Compound; Symmetry; System; Functional; Remark; Result
rhombohedral AlO6ScZn3; R3m, No. 160; (11-20) plane strained biaxially by -2.25%; rigid-ion Morse (force field); -; "E_strain 8.419 meV atom⁻¹; average of the two in-plane principal stresses (tension taken as positive) -5.340 GPa"
Fe4Cd3Ge; P4/mmm; on the lattice of Fe4Al3Ge; HSE06; -; net spin moment 1.23 Bohr magnetons per atom
WRu8; I4/mmm; -; PET-OMat-S (machine-learned potential); -; bulk modulus K 288 GPa
cubic BaPb3; Pm-3m, No. 221; -; r2SCAN; doubtful; "density of states N(E) averaged over approximately EF ± 0.2 eV 0.369 states/eV per atom; ⟨vF⟩ 4.470 10⁵ m/s"
trigonal AlAs2In5P4; P3m1, No. 156; -; r²SCAN+D3(BJ); -; calculated lowest direct bandgap 0.758 eV
tetragonal CuTl5; P4/mmm, No. 123; constrained to the CuIn5 lattice; PBEsol; doubtful; density of states N(E) averaged over approximately EF ± 0.2 eV 0.399 states/eV per atom
monoclinic Ag2Cu4In2Ni; C2/m, No. 12; -; PET-OMat-S (machine-learned potential); -; "Hill shear modulus 25.46 GPa; isotropic Young's modulus in the Voigt–Reuss–Hill (VRH) scheme 70.75 GPa; Poisson's ratio (Voigt–Reuss–Hill average) 0.389; polycrystalline longitudinal elastic wave velocity vl 3.898 km s⁻¹; aggregate shear-wave velocity VS 1.660 km s⁻¹; Debye temperature from elastic constants 225.8 K"
monoclinic AsBi2Ga2In2Sb; C2, No. 5; -; LDA; -; density of states N(E) averaged over approximately EF ± 0.2 eV 0.057 states/eV per atom
tetragonal AuBa2Pd4Sb3; P-4m2, No. 115; -; AM05; -; E_form -0.73 eV per atom
trigonal C7Ge4Sn; P3m1, No. 156; -; optB86b-vdW; -; density of states N(E) averaged over approximately EF ± 0.4 eV 0.173 states/eV per atom
monoclinic AlKTe2; C2/c, No. 15; -; SCAN+rVV10; -; calculated lowest direct bandgap 2.666 eV
tetragonal CaCoSn2; P4/nmm, No. 129; pressure: 6 GPa; HSE06; -; calculated band gap Eg 0.00 eV
tetragonal AlCuIrNb; P4/nmm, No. 129; -; r2SCAN; -; "density of states N(E) averaged over approximately EF ± 0.4 eV 0.603 states/eV per atom; E − E(F-43m ordering) 94.81 meV atom⁻¹"
monoclinic CuNaNiSe2; Cm, No. 8; -; PBEsol+DMFT; -; "largest lasting magnetic moment of any d shell in the paramagnetic regime 0.341 Bohr magnetons; max. instantaneous d moment 1.029 Bohr magnetons; mass enhancement m*/m 1.613"
tetragonal Co6CrY; P4/mmm, No. 123; -; N12; doubtful; net spin moment 0.53 Bohr magnetons per atom
monoclinic Be2Ge2P3Sb; C2, No. 5; constrained to the Be2Ge2P3As lattice; HSE12s; -; calculated band gap Eg 0.90 eV
Zr3Rh2Ga4; P-6; -; r2SCAN; -; cell volume per atom 17.2 A^3/atom
cubic Hf4Ir4Mo3WZr4; P-43m, No. 215; (001) plane strained biaxially by +1.5%; r2SCAN; -; calculated band gap Eg 0.00 eV
orthorhombic AgCoCuTi; Pmmm, No. 47; constrained to the TiRhCoCu lattice; PBEsol; -; "nearest-neighbor distance averaged over all atoms 2.560 Å; ⟨dNN⟩ (Ag site, 12-fold coordination) 2.598 Å"
monoclinic CuO8V3; C2/m, No. 12; (010) biaxial strain, ε∥ = +1%, ε⊥ = 0; PBEsol; -; "density of states N(E) averaged over approximately EF ± 0.4 eV 0.352 states/eV per atom; maximum atom-resolved spin moment 0.160 Bohr magnetons"
alpha-quartz GeO2; P3_121, No. 152; -1% [0001] uniaxial strain; PBEsol; -; electron effective mass m* 0.40 m₀
NbPd6Cu; Amm2; +2% biaxial strain in the (010) plane; HSE06; -; calculated band gap Eg 0.00 eV
chalcopyrite MgN2Si; -; (001) plane strained biaxially by -1.2%; PET-OMAD-S (machine-learned potential); -; "E_strain 1.610 meV atom⁻¹; average of the two in-plane principal stresses (tension taken as positive) -1.968 GPa"
orthorhombic Ca2MnO3; Immm, No. 71; +3.6% [010] uniaxial strain; DD-r²SCANH; -; net spin moment 0.00 Bohr magnetons per atom
monoclinic Ba4Ge4MgSr3; Pm, No. 6; -; GW (G0W0 from r²SCAN); -; calculated band gap Eg 0.45 eV
orthorhombic Hf2O6PbSr; Imm2, No. 44; (100) plane strained biaxially by +1.5%; HSE06; -; "longest O–neighbour distance in the first coordination sphere 2.096 Å; out-of-plane strain ε⊥ for the (100) orientation -0.924 %"
monoclinic Cl2OW; C2/m, No. 12; pressure: 1.5 GPa; rev-vdW-DF2; -; density of states N(E) averaged over approximately EF ± 0.2 eV 0.254 states/eV per atom
rhombohedral CoNb4NiW2; R-3m, No. 166; (0001) plane strained biaxially by -1%; r2SCAN; -; "density of states N(E) averaged over approximately EF ± 0.2 eV 0.857 states/eV per atom; spin polarisation in the vicinity of the Fermi level 1.31 %; maximum atom-resolved spin moment 1.607 Bohr magnetons; E_strain 4.389 meV atom⁻¹; average of the two in-plane principal stresses (tension taken as positive) -3.775 GPa"
hexagonal C2SbSnZr4; P-6m2, No. 187; pressure: 3 GPa; HSE06; -; calculated band gap Eg 0.00 eV
orthorhombic AlAsGa2Sb2; C222_1, No. 20; -; PBEsol; -; bulk modulus K 58 GPa
TiMoReSe6; Cm; -3.6% biaxial strain in the (010) plane; HSE06; -; density of states N(E) averaged over approximately EF ± 0.2 eV 0.116 states/eV per atom
tetragonal Fe4GeMn2Si; P4/mmm, No. 123; -; r2SCAN; doubtful: it relaxed to a cell whose proportions differ from the given one's by over 8%; bulk modulus K 157 GPa